- zinc-blende CdS in F-43m, Se on S's site: r2SCAN Bader charge on Se for defect charge state q = 0 -0.83 e